Simulation summary

Crystal & Symmetry & Case & Method & Remark & Result \\
\hline
corundum (Al$_{2}$O$_{3}$) & - & Mn-on-Al substitution (MnAl), charge 0, spin 2, about C1 symmetry, nucleus: O with 3 Al at 1.83 to 1.96 Å and 1 Mn at 2.08 Å, 2.08 Å from the atom with the most spin & PBEsol on HSE06 geometries & - & ¹⁷O isotropic hyperfine coupling constant -11.0 MHz; A$_{dip}$(¹⁷O) (A∥ = A$_{iso}$ + 2A_dip) -2.04 MHz; nuclear quadrupole coupling constant of ¹⁷O 2.12 MHz; spin density integrated over the atom's Voronoi cell 0.065 electrons \\
m-HfO$_{2}$ & - & Mg-W pair (MgHf–WHf), charge -2, spin 1, about C1 symmetry, nucleus: O with 2 Hf at 2.04 to 2.09 Å and 1 W at 2.06 Å, 2.06 Å from the atom with the most spin & PBEsol on HSE06 geometries & - & ¹⁷O isotropic hyperfine coupling constant 2.90 MHz; A$_{dip}$(¹⁷O) (A∥ = A$_{iso}$ + 2A_dip) -2.60 MHz; nuclear quadrupole coupling constant of ¹⁷O -2.66 MHz; spin density integrated over the atom's Voronoi cell 0.089 electrons \\
monoclinic ZrO$_{2}$ & P2$_{1}$/c & Ca-Ta pair (CaZr–TaZr), charge 0, spin 1/2, about C1 symmetry, nucleus: O with 2 Zr at 2.13 to 2.22 Å and 1 Ca at 2.28 Å, with the most spin & DD-PBE0 on HSE06 geometries & this charge is never the stable one & ¹⁷O isotropic hyperfine coupling constant -37.5 MHz; A$_{dip}$(¹⁷O) (A∥ = A$_{iso}$ + 2A_dip) -122 MHz; nuclear quadrupole coupling constant of ¹⁷O -14.8 MHz; spin density integrated over the atom's Voronoi cell 0.830 electrons \\
anatase TiO2 & I41/amd & Co on Ti's site, charge 0, spin 1/2, about C2v symmetry, nucleus: O with 1 Co at 1.88 Å and 2 Ti at 1.94 to 2.00 Å, 1.88 Å from the atom with the most spin, mean of 2 alike & r2SCAN on HSE06 geometries & a lower, rearranged state exists; in a test radical the isotropic part was over 25% off the all-electron value & ¹⁷O isotropic hyperfine coupling constant -9.91 MHz; A$_{dip}$(¹⁷O) (A∥ = A$_{iso}$ + 2A_dip) -7.38 MHz \\
α-quartz SiO2 & P3221 & As on Si's site next to Ga on Si's site, charge +1, spin 1/2, about C1 symmetry, nucleus: O with 1 Si at 1.70 Å and 1 Ga at 1.94 Å, with the most spin & r2SCAN on HSE06 geometries & HSE06, which gave the structure, may spread the hole too far; in a test radical the isotropic part was over 25% off the all-electron value & ¹⁷O isotropic hyperfine coupling constant -83.3 MHz; A$_{dip}$(¹⁷O) (A∥ = A$_{iso}$ + 2A_dip) -107 MHz \\
HfZrO4 & Pc & C on O's site next to Y on Zr's site, polar orthorhombic phase, Hf and Zr in alternate (001) planes, charge +2, spin 1/2, on the O site with 2 Hf and 2 Zr at a mean 2.19 Å, about C1 symmetry, nucleus: O with 1 C at 1.39 Å, 2 Zr at 2.19 to 2.36 Å and 1 Hf at 2.27 Å, 1.39 Å from the atom with the most spin & r2SCAN on HSE06 geometries & in a test radical the isotropic part was over 25% off the all-electron value & ¹⁷O isotropic hyperfine coupling constant -18.2 MHz; A$_{dip}$(¹⁷O) (A∥ = A$_{iso}$ + 2A_dip) -13.1 MHz \\